Simulation summary

BH₂ adsorbed on I-precovered Mo(321) with 6.3 I atoms per nm², 1.11 nm² of surface per periodic cell | rev-vdW-DF2 | shortest B–Mo bond length between adsorbate and surface 2.24 Å | shortest H–Mo bond length between adsorbate and surface 1.91 Å | length of the longest B-H bond within the adsorbed species 1.30 Å